an isolated pair of neutral Na and Tc atoms, lowest electronic state found, positive if the Tc end is positive by scalar-relativistic r2SCAN -> net electric dipole at a pair distance of 1.8 Å -2.52 D, net electric dipole at a pair distance of 2 Å -2.43 D, net electric dipole at a pair distance of 2.2 Å -2.59 D, net electric dipole at a pair distance of 2.4 Å -2.86 D
AlCu(201) surface in C2/m, no. 12, outer planes as cut: AlCu/Al/Al/Al2Cu at depths of 0.0/0.1/0.8/1.6 Å, axes: 12.1 × 4.1 × 6.9 Å by optB88-vdW//rev-vdW-DF2 (remark: not checked against measurements) -> surface energy (at mid-range chemical potentials) 1.58 J/m²
amorphous InGaZnO4 surface with an OH density of 6.9 nm⁻², etch step *Zn + *OH + HBr(g) → *Zn-Br + H2O(g) (HBr turning OH into H2O, with its Br going to Zn), periodic surface cell, 1.16 nm² in area by r2SCAN+rVV10 (remark: not checked against measurements; one patch of a glass that a learned potential made; the surface is metastable, as it has a lower form) -> net reaction energy including product desorption, relative to the separated reactants -0.98 eV, energy change from the separated reactants to the products as adsorbed, desorption not included -1.27 eV, energy of the desorbed gaseous product relative to its adsorbed state 0.29 eV
Heusler LiPd2Ge in Fm-3m, r2SCAN structure by r2SCAN + spin-orbit coupling (remark: the lattice has imaginary phonons at 295 K in one or more functionals) -> product of bulk resistivity and electron mean free path, ρ₀λ, for constant mean free path 7.88 ×10⁻¹⁶ Ω m²
a 3-atom Co cluster on Si(111), with one CH3 on each top Si atom, lowest form found, unreacted with the surface by PBEsol (remark: the same calculation in r2SCAN+rVV10 missed its lab check; an atom lies within the surface; may include a change of the surface itself; includes the cost of raising sunken adatoms to the surface; the flat form isn't level) -> cluster binding energy per atom vs. separated adatoms on the surface (positive = bound) 0.11 eV, dissociation energy for loss of one atom as an isolated adatom -0.24 eV
α-quartz SiO2 in P3221, Te on O's site, charge 0, atom: Si with 3 O at 1.61 to 1.62 Å and 1 Te at 2.40 Å, 2.4 Å from the defect by r2SCAN ΔSCF (remark: such values missed their lab check; the frozen core may make Si's shifts 10 to 20% too large) -> Si 2p core-level binding energy shift from the defect-free crystal -0.72 eV, initial-state contribution to the Si 2p core-level shift relative to the perfect crystal -0.06 eV, core-hole screening component of the silicon 2p XPS chemical shift vs. the defect-free crystal -0.66 eV
formation of MoO(NH3)* and H* from Mo(NH3)(OH)* on the Mo/N-terminated β-Mo2N(001) slab by RPBE//rev-vdW-DF2 -> activation energy (E_a) relative to the adsorbed reactant state 0.93 eV
adsorbate-free GaAs(001)-β2(2×4), reaction PH3(g) → PH2* + H* (dissociative adsorption) at the two atoms of one dimer (bare As and bare As), topmost dimer, cell area 2.55 nm² by ωB97M-V//r2SCAN+rVV10 (remark: r2SCAN+rVV10 missed its lab check on barriers) -> forward reaction barrier from the adsorbed state 1.82 eV, relative energy of the transition state (zero = separated reactants) 1.06 eV, E_a,rev (from an intermediate) 1.49 eV
(110) face of bare tantalum, ordered monolayer of the carboxylic acid C5H10O2 (R-COOH → RCOO* + ½ H2, R = butyl), molecular coverage 3.72 nm⁻², 2 per periodic cell by rev-vdW-DF2 (remark: not checked against measurements) -> work function of the bare surface 4.99 eV
first transition state of Al-N bond breaking in the aqueous etching of AlN by H3PO4 (modeled with the Al(OH)2(H2O)-NHAl(OH)2(H2O) cluster), 3 further explicit waters, etchant at 1 mol/L, a path on which the metal first binds the new group; at this point: Al-O forms by B3LYP-D4/C-PCM -> Al(central)–N(leaving) bond length 1.909 Å, imaginary frequency magnitude 86 cm-1, internuclear distance of the nascent Al–O bond 2.667 Å, angle between the forming bond and the leaving-group bond 75 deg
a free-standing (10-10) film of 12 cation layers cut from α (corundum, R-3c) Al2O3, indexed on a 4.8 × 4.8 × 13.0 Å cell, with 3 HF taken up on each face per 62 Å² cell by LDA on r2SCAN+rVV10 geometries (remark: not checked against measurements; sensitive to the arrangement of H) -> abs(E_vac(top face) − E_vac(bottom face)) 0.00 eV
the gas-phase abstraction Cu(dmap)2 + H → Cu(CH3N(CH3)CHCH(CH3)O)(dmap) + H2, dmap: 1-dimethylamino-2-propoxide by transition-state theory with Eckart tunneling on r2SCAN-D4//ωB97X-D3(BJ) (remark: not checked against measurements) -> log10 of the bimolecular rate constant in cm³/(molecule·s) at 100 °C (high-pressure limit) -8.7, log10 of the bimolecular rate constant in cm³/(molecule·s) at 200 °C (high-pressure limit) -8.7, log10 of the bimolecular rate constant in cm³/(molecule·s) at 300 °C (high-pressure limit) -8.8, log10 of the bimolecular rate constant in cm³/(molecule·s) at 400 °C (high-pressure limit) -8.9